| Crystal | System | Functional | r(S_ads–O_surf) [Å] | r(S_ads–Al_surf) [Å] | Vertical distance above the highest heavy atom of the adsorbate-free surface [Å] |
|---|---|---|---|---|---|
| clean (0001) face of Al2O3 in the alpha phase | S atom (bonded to O and Al of the surface) of adsorbed atomic S, coverage 0.73 per nm² | r²SCAN+rVV10 | 1.81 | 2.20 | 1.7 |